Computed values

formula; case; method; remark; result
clean α-Al2O3(1-102) surface; ordered monolayer of the sulfonic acid C4H10O3S (R-SO3H → RSO3* + H*, R = butyl, H* on a surface anion), coverage 2.74 molecules nm⁻², 2 per surface cell; rev-vdW-DF2; -; "number of gauche torsions along the tails, N_g 0 per cell; average number of bonds to the surface 2 per molecule; bond length ⟨r(O_mol–Al_surf)⟩ 1.91 Å"
bare Al(111); ordered monolayer of the amine C18H39N (R-NH2 → RNH2*, R = octadecyl), 4.15 molecules per nm², 2 per cell; rev-vdW-DF2; -; "number of gauche torsions along the tails, N_g 0 per cell; average number of bonds to the surface 1 per molecule; bond length ⟨r(N_mol–Al_surf)⟩ 2.15 Å"
uncovered (110) surface of TiO2 with the rutile structure; ordered monolayer of the carboxylic acid C9H18O2 (R-COOH → RCOO* + H*, R = octyl, H* on a surface anion), coverage 3.49 molecules nm⁻², 2 per surface cell; rev-vdW-DF2; sensitive to the slab's thickness; "number of gauche torsions along the tails, N_g 0 per cell; average number of bonds to the surface 1.5 per molecule; bond length ⟨r(O_mol–Ti_surf)⟩ 2.07 Å"
Si(111), with one OH on each top Si atom; ordered monolayer of the silanetriol C10H7F17O3Si (O-H* + R-Si(OH)3 → O-Si(OH)2R* + H2O, R = 1H,1H,2H,2H-perfluorodecyl), 2.23 molecules per nm², 2 per cell; rev-vdW-DF2; the silanes aren't cross-linked; "number of gauche torsions along the tails, N_g 0 per cell; average number of bonds to the surface 1 per molecule; bond length ⟨r(Si_mol–O_surf)⟩ 1.64 Å"